Computed values

## Sc2TiSiO7 (No. 8)
DFT-PBE results
volume: 12.6 Å³ per atom

## BiScSTe2, isolated sheet
DFT-PBEsol results
remark: doubtful
ionization energy: 5.79 eV

## Si9Ge3N16 (No. 1)
DFT (LDA) results
lattice constant a: 5.684 Å
lattice constant b: 7.847 Å
lattice constant c: 7.866 Å

## AuCuAl4 (No. 97)
PET-OMat-S (machine-learned potential) results
bulk modulus: 98 GPa

## Mn2NiAu (P4/mmm), (110) surface, 4.2 Å film
DFT (LDA) results
density of states within about 0.2 eV of the Fermi level: 0.583 states/eV per atom
largest spin moment on one atom: 3.837 μB

## Ge3Si3N8 (No. 5), substitutional B on the Ge site (B_Ge) (site 1 of 2), 1-in-6 replacement
PET-OMat-S (machine-learned potential) results
substitution energy: -0.40 eV

## KAgSb2S4 (No. 5)
PET-OMAD-S (machine-learned potential) results
volume: 26.1 Å³ per atom

## Hf3CN2 (No. 164), +0.8% biaxial epitaxial strain on (0001), i.e. {111} referred to the cubic parent cell
DFT (LDA) results
density of states within about 0.4 eV of the Fermi level: 0.272 states/eV per atom

## Fe3Co2Ni (P-3m1)
r2SCAN+rVV10 results
density of states within about 0.2 eV of the Fermi level: 1.120 states/eV per atom
spin polarisation near the Fermi level: -74.37 %
largest spin moment on one atom: 3.116 μB

## MgCdZnO3(11-20) (No. 156), film 8.3 angstroms in thickness
DFT-PBEsol results
ionization energy: 5.62 eV

## FeTi2S2Se2 (No. 12)
PET-OMat-S (machine-learned potential) results
shear modulus (Hill average): 53.02 GPa
Young's modulus (Hill average): 132.3 GPa
Poisson's ratio (Hill average): 0.248
longitudinal speed of sound in a polycrystal: 5.551 km/s
transverse speed of sound in a polycrystal: 3.215 km/s
elastic Debye temperature: 410.9 K

## NbMoN2(11-20) (No. 156), film 5.8 angstroms in thickness
DFT-PBE results
surface energy: 2.39 J/m²